* gadolinium–titanium co-doped tetragonal ZrO₂ (P42/nmc), on 6.25% and 3.12% of cation sites respectively, with 1.56% of O sites vacant as compensation, 0 GPa, Zr₂₉Gd₂TiO₆₃ quasirandom supercell, single configuration: HSE (remark: not checked against measurements; 4f levels left out) theoretical band gap (counting any defect levels) 5.40 eV
* wurtzite GaN alloyed with B at 8.33% of the cation sites, (0001) layer under equibiaxial strain of 0%, one Ga₄₄B₄N₄₈ special quasi-random cell, domain-wall-free polarity inversion through the h-BN-like layered structure: HSE06 on r²SCAN+rVV10 geometries theoretical band gap (at the transition state) 3.54 eV
* Ce-doped monoclinic ZrO₂ (P21/c) with 12.5% of the cations substituted and the dopants clustered on neighboring sites, Zr₂₈Ce₄O₆₄ supercell, cell shape and volume relaxed to zero stress: HSE (remark: not checked against measurements) theoretical band gap (counting any defect levels) 4.11 eV
* antipolar Pbca-ZrO₂ with 3.12% of the host cations replaced by yttrium and 3.12% by tantalum, 0 GPa, Zr₃₀YTaO₆₄ quasirandom supercell, single configuration: r²SCAN+rVV10 (remark: not checked against measurements) theoretical band gap (counting any defect levels) 4.16 eV
* wurtzite GaN alloyed with Sc at 33.3% of the cation sites, (0001) thin film, +3% epitaxial strain, one Ga₃₂Sc₁₆N₄₈ SQS supercell, lowest unconstrained path found for ferroelectric switching of 48 f.u.: HSE06 on r²SCAN+rVV10 geometries theoretical band gap (at the transition state) 3.06 eV
* bilayer of MoSSe (S-Mo-Se from the bottom) in AbA CbC stacking, stacking sequence read from the bottom up, capital letters denote anions: HSE06 on r²SCAN+rVV10 geometries (remark: not checked against measurements) theoretical band gap 1.25 eV
* aluminum-doped HfO₂, monoclinic P21/c polymorph, 6.25% cation-site substitution, 1.56% of O sites vacant as compensation, ε_xx = ε_yy = -2% referred to the polar phase's (001) plane, this phase's own lowest-energy orientation, one SQS realization, Hf₃₀Al₂O₆₃: HSE06 on r²SCAN+rVV10 geometries (remark: not checked against measurements) theoretical band gap (counting any defect levels) 5.56 eV
* sphalerite-structure GaN:(Mg,Ta) with 33.3 at.% Mg and 16.7 at.% Ta relative to all cations, 0 GPa, Ga₂₄Mg₁₆Ta₈N₄₈ quasirandom supercell, single configuration: HSE06 on r²SCAN+rVV10 geometries (remark: this method missed its lab check) theoretical band gap (counting any defect levels) 1.81 eV
* rocksalt-structured GaN with 4.17% of its cation sites taken by Zn and 4.17% by Hf, 0 GPa, Ga₄₄Zn₂Hf₂N₄₈ quasirandom supercell, single configuration: HSE06 on r²SCAN+rVV10 geometries (remark: this method missed its lab check) theoretical band gap (counting any defect levels) 1.84 eV
* polar Pca2₁ orthorhombic HfO₂, (101) film, equibiaxial strain +2% (tensile positive): HSE06 on r²SCAN+rVV10 geometries (remark: not checked against measurements) theoretical band gap 6.07 eV
* polar o-ZrO₂ with 3.12% of the cations replaced by Mg and 1.56% of the O sites left vacant as compensation, zero stress, single Zr₃₁MgO₆₃ SQS cell, homogeneous polarization switching with polar and spacer layers interchanged: HSE06 on r²SCAN+rVV10 geometries theoretical band gap (at the transition state) 5.37 eV
* parallel bilayer of PtS2 on H-MoTe2 in AbA BcA stacking, anion positions in capital letters, lowest plane first, strained to remove the lattice mismatch: HSE06 on r²SCAN+rVV10 geometries (remark: not checked against measurements) theoretical band gap 1.16 eV
* charge-compensated Ba-doped tetragonal HfO₂ (P42/nmc) with Ba on 3.12% of cation sites and vacancies on 1.56% of O sites, 0 GPa, Hf₃₁BaO₆₃ quasirandom supercell, single configuration: HSE (remark: not checked against measurements; the tetragonal cell is distorted, and is tetragonal only on average) theoretical band gap (counting any defect levels) 6.00 eV
* wurtzite AlN with 25% Sr and 25% Zr on the cation sublattice, 0 GPa, Al₂₄Sr₁₂Zr₁₂N₄₈ quasirandom supercell, single configuration: HSE (remark: this method missed its lab check) theoretical band gap (counting any defect levels) 2.41 eV
* Pca2₁ Hf₀.₅Zr₀.₅O₂ with Ga on 12.5% and Ta on 12.5% of the cation sites, 0 GPa, Hf₁₂Zr₁₂Ga₄Ta₄O₆₄ quasirandom supercell, single configuration: HSE06 on r²SCAN+rVV10 geometries (remark: not checked against measurements) theoretical band gap (counting any defect levels) 5.18 eV
* Ruddlesden–Popper Sr₃Zr₂O₇ (Cmc2₁): HSE06 on r²SCAN+rVV10 geometries theoretical band gap 5.40 eV
* antipolar orthorhombic (Pbca) ZrO₂ with Y on 6.25% of cation sites, compensating vacancies on 1.56% and uncompensated vacancies on 3.12% of O sites, 0 GPa, Zr₃₀Y₂O₆₁ quasirandom supercell, single configuration: LDA (remark: not checked against measurements) theoretical band gap (counting any defect levels) 0.93 eV
* TiO₂ in its rutile form, P42/mnm phase, (001) film, biaxial strain of -3%: HSE06 on r²SCAN+rVV10 geometries (remark: not checked against measurements) theoretical band gap 3.50 eV
* antipolar orthorhombic (Pbca) ZrO2 with La on 3.12% of the cation sites and Nb on 3.12% of the cation sites, stress-free, one quasi-random Zr30LaNbO64 cell: LDA (remark: not checked against measurements) theoretical band gap (counting any defect levels) 3.16 eV
* tetragonal (P42/nmc) HfO2 with Er on 6.25% of the cation sites and compensating vacancies on 1.56% of the O sites, clamped to the polar phase's (001) plane at 0% biaxial strain, in its own lowest orientation, one quasi-random Hf30Er2O63 cell: HSE06 on r²SCAN+rVV10 geometries (remark: not checked against measurements; the tetragonal cell is distorted, and is tetragonal only on average; 4f levels left out) theoretical band gap (counting any defect levels) 6.10 eV
* Al/Gd co-doped ZrO₂ (3.12/3.12 cat.%, antipolar o-phase, Pbca) with 1.56% of its O sites vacant for charge balance, 0 GPa, Zr₃₀AlGdO₆₃ quasirandom supercell, single configuration: HSE06 on r²SCAN+rVV10 geometries (remark: not checked against measurements; 4f levels left out) theoretical band gap (counting any defect levels) 5.38 eV
* beryllium-doped ZnO, hexagonal BN-like polymorph with planarity enforced, 16.7% cation-site doping, 0 GPa, Zn₄₀Be₈O₄₈ quasirandom supercell, single configuration: GGA-PBEsol (remark: the same calculation in HSE06 missed its lab check) theoretical band gap (counting any defect levels) 1.42 eV
* ZrO₂ in the antipolar Pbca structure with a cation-site Si doping level of 6.25%, ε_xx = ε_yy = -3% referred to the polar phase's (001) plane, this phase's own lowest-energy orientation, one SQS realization, Zr₃₀Si₂O₆₄: HSE06 on r²SCAN+rVV10 geometries (remark: not checked against measurements) theoretical band gap (counting any defect levels) 5.09 eV
* polar orthorhombic Pca2_1 phase of HfO₂ with 12.5% of its cations replaced by La clustered on neighbouring sites and 3.12% of its O sites vacant for charge compensation, Hf₂₈La₄O₆₂ supercell, cell shape and volume relaxed to zero stress: HSE (remark: not checked against measurements; the polar phase is strongly distorted) theoretical band gap (counting any defect levels) 5.76 eV
* wurtzite Al₀.₇₅Sc₀.₂₅N alloyed with Y at 2.08% of the cation sites, 0 GPa, Al₃₅Sc₁₂YN₄₈ quasirandom supercell, single configuration: HSE06 on r²SCAN+rVV10 geometries (remark: this method missed its lab check) theoretical band gap (counting any defect levels) 4.76 eV
* rock salt Al0.75Sc0.25N with Ga on 16.7% of the cation sites, stress-free, one quasi-random Al28Sc12Ga8N48 cell: GGA-PBEsol (remark: the same calculation in HSE06 missed its lab check) theoretical band gap (counting any defect levels) 1.86 eV
* Ce-doped polar orthorhombic Hf₀.₅Zr₀.₅O₂ (Pca2₁) with Ce on 6.25% of cation sites, (111) layer under equibiaxial strain of -3%, one Hf₁₅Zr₁₅Ce₂O₆₄ special quasi-random cell, domain-wall-free polarization reversal through the tetragonal phase: HSE06 on r²SCAN+rVV10 geometries theoretical band gap (at the transition state) 4.29 eV
* 3-layer stack of InSe in AbbA CaaC AbbA stacking, stacking sequence read from the bottom up, capital letters denote anions: rev-vdW-DF2 (remark: not checked against measurements) theoretical band gap 0.72 eV
* coherent rutile TiO₂/SiO₂ multilayer with periodic (110) stacking, 2 and 2 cation planes in turn, stress-free, space group Pmma: DD-PBE0 on r²SCAN+rVV10 geometries (remark: not checked against measurements) theoretical band gap 2.95 eV
* dysprosium-doped HfO₂, monoclinic P21/c polymorph, 18.8% cation-site substitution, 4.69% of O sites vacant as compensation, 0 GPa, Hf₂₆Dy₆O₆₁ quasirandom supercell, single configuration: HSE06 on r²SCAN+rVV10 geometries (remark: not checked against measurements; 4f levels left out) theoretical band gap (counting any defect levels) 5.41 eV
* polar o-ZrO₂ with 3.12% of the cations replaced by Sr and 1.56% of the O sites left vacant as compensation, (111) film, in-plane biaxial strain +3%, a single quasi-random Zr₃₁SrO₆₃ configuration: LDA (remark: not checked against measurements) theoretical band gap (counting any defect levels) 3.60 eV
* wurtzite AlN with 16.7% Ca and 16.7% Si on the cation sublattice, 0 GPa, Al₃₂Ca₈Si₈N₄₈ quasirandom supercell, single configuration: HSE (remark: this method missed its lab check) theoretical band gap (counting any defect levels) 3.69 eV